Within DFT (r2SCAN), O at the Σ5 (310)[001] symmetric tilt grain boundary in fcc Rh (interstitial, 4.38 solute atoms per nm²) (remark: the solute changed the boundary's structure) is found to have a minimum O-Rh distance of 1.96 Å, an oxygen solute charge by Bader partitioning of -0.88 e and an expansion normal to the boundary relative to the clean boundary of 0.30 Å.